DFT results

| Crystal | Symmetry | Functional | Remark | Energy of mixing from As2Te3 and P2Te3 in the C2/m structure [meV/atom] |
|---|---|---|---|---|
| AsPTe3 | Cm | DFT-LDA | doubtful: it includes the strain energy of another functional's geometry | 4.631 |